crystal & space group & system & method & result \\
\hline
α-beryllium sulfate & - & - & mBJ & calculated band gap 10.33 eV \\
sodium niobium nitride NaNbN$_{2}$ & No. 166 & - & r2SCAN & cell volume per atom 11.9 Å³/atom \\
D022 titanium trialuminide & - & - & r2SCAN & cell volume per atom 15.6 Å³/atom \\
B19 WIr & - & - & PBEsol & incompressibility 367 GPa \\
intermetallic Os$_{2}$Al$_{3}$ & No. 139 & - & PBEsol & phonon contribution to the basal-plane electrical resistivity at room temperature 10.68 micro-ohm cm; ρ$_{ph}$(300 K) along c 42.48 micro-ohm cm; λ$_{e}$-ph 0.241; electronic mean free path at room temperature 11.07 nm \\
intermetallic AgAl$_{3}$ & No. 221 & - & TPSS & cell volume per atom 16.6 Å³/atom \\
gallium indium phosphide GaInP$_{2}$ & No. 156 & - & PBEsol & C13 37.54 GPa; C33 159.6 GPa; C44 32.44 GPa; Hill-averaged Poisson ratio 0.273; empirically estimated Vickers hardness 5.932 GPa; polycrystalline P-wave velocity 5.278 km s⁻¹ \\
Ga$_{2}$SbP$_{3}$ & No. 119 & at the lattice parameters of Ga$_{2}$AlP$_{3}$ & RPBE & density of states N(E) averaged over approximately E$_{F}$ ± 0.2 eV 0.455 states/eV per atom \\